Calculated properties

r2SCAN meta-GGA predicts that SrAu2GeS2Se2 (C2) (remark: doubtful: two programs disagree under PBEsol) has a lattice parameter β (conventional cell) of 129.7 °.